rVV10 run on ZrSnPtS6 [Cm, monoclinic] finished: G_VRH = 22.17 GPa, isotropic Young's modulus in the Voigt–Reuss–Hill (VRH) scheme = 55.95 GPa, ν_VRH = 0.262, orientationally averaged effective hole mass (harmonic average) = 0.604 m_e
HSE06 run on SnGe8Si3 [P3m1] finished: calculated Eg (direct) = 0.176 eV, G_VRH = 54.39 GPa, isotropic Young's modulus in the Voigt–Reuss–Hill (VRH) scheme = 131.1 GPa, elastic constant C11 = 153.3 GPa, elastic constant C12 = 39.33 GPa, elastic constant C13 = 25.56 GPa
HSE06 run on HgGaS2 [I4/mcm, tetragonal] finished: D(E) averaged from about 0.2 eV below to about 0.2 eV above EF = 0.250 states/eV per atom
LDA run on Be5Zn [F-43m, cubic] finished: lowest Γ-point phonon frequency excluding acoustic modes (imaginary reported as negative) = 237.1 cm^-1